First-principles data

r2SCAN-L run on YV2Ru3 [P4/mmm] finished: computed energy gap = 0.00 eV
PBEsol+U run on UCd2P2O10 [C2/m] (remark: doubtful) finished: conduction-band effective mass = 6.12 m₀
HSE06 hybrid DFT run on W2MoCrN4 [P-6] (remark: doubtful) finished: maximum spin magnetic moment on a single atom = 2.413 μ_B
PET-OMat-S (machine-learned potential) run on ZnY2Cu2 [P4/mbm] finished: average volume per atom = 20.2 Å³/atom